Computed values

Compound  Space group  Case  Method  Remark  Result
Mg6CdZnO8  P4/mmm  neutral Zn-on-Mg antisite (site 2 of 3), 32-atom cell, from the pure elements  PBEsol  doubtful: it includes the strain energy of another functional's geometry  ΔEf 2.7 eV
antifluorite Mg2Ge  Fm-3m  (111) surface, 7.3 Å film  PBEsol  -  ionization energy 3.4 eV